Computed values

We ran DFT (r2SCAN) on trigonal KLiSO₄ and found that its density is 2.40 g/cm³, its energy above competing phases is -8 meV/atom and its cohesive energy is 4.45 eV/atom. Measurements on KLiSO4 (hexagonal, P63) find a density of 2.39 g/cm³.
We ran vdW-DF-cx on CaBeSi₂ (calcium beryllium silicide) [Cmcm, no. 63] and found that its volume is 16.6 Å³/atom.